Calculated properties

beta-silicon nitride (P6<sub>3</sub>/m), vacancy–Ge complex (Va<sub>Si</sub>–Ge<sub>Si</sub>), charge -2, on the N site with 3 Si at 1.73 Å, atom: N with 1 N at 1.49 Å, 1 Si at 1.76 Å and 1 Ge at 1.80 Å, part of the defect; r2SCAN ΔSCF (remark: such values missed their lab check); N 1s core-level shift with respect to the site-averaged pristine bulk value 0.17 eV; initial-state N 1s binding-energy shift with respect to the N site average in the pristine crystal 0.40 eV; ΔE<sub>B</sub>(N 1s) due to final-state effects (vs. site-averaged N in the pristine host) -0.23 eV
bare CoSi2(111), ending in a Si-Co-Si trilayer, N atom (bonded to 3 C, and to Si of the surface) of intact adsorbed NMe3, coverage 0.91 per nm²; PBEsol ΔSCF on r2SCAN+rVV10 geometries (remark: not checked against measurements); core-level N 1s binding-energy shift (relative to N bonded to 3 C in gaseous NMe3, after adding the adsorbate-free surface's work function) 1.03 eV